* trigonal CdMn<sub>3</sub>SeS<sub>3</sub> in No. 156: r2SCAN largest atomic moment 4.21 μB, magnetisation 0.00 T, lead of parallel spins over the best other order -134 meV per magnetic atom
* cubic Ba<sub>3</sub>PCl<sub>3</sub> in No. 221: r2SCAN+rVV10 volume 36.8 Å³ per atom
* monoclinic RbTe<sub>2</sub>O<sub>6</sub> in No. 12: r2SCAN shear modulus 64 GPa, Young's modulus 156 GPa
* hexagonal ErHgSn in No. 194: r2SCAN formation energy -0.54 eV per atom